* Al-site-doped AlN (P63mc, [Sn]/([Sn]+[Al]) = 2.78%, N_Sn = 1.3×10²¹ cm⁻³), periodic array of neutral dopants, at the undoped r2SCAN lattice, no spin-orbit coupling: r2SCAN (remark: not checked against measurements) calculated mean energy of the minority-spin Sn s level in the gap (above the valence band edge) 4.52 eV, calculated bottom of the minority-spin Sn s level in the gap (above the valence band edge) 4.30 eV, calculated top of the minority-spin Sn s level in the gap (above the valence band edge) 4.62 eV, filling of the minority-spin Sn s level in the gap 0.0 %, share on Sn of the minority-spin Sn s level in the gap 30 %